Computed values

Crystal	Space group	Case	Method	Remark	Work function [eV]
TaPt$_2$SSe$_5$	Cm	nanosheet, 1L	SG4	doubtful	4.24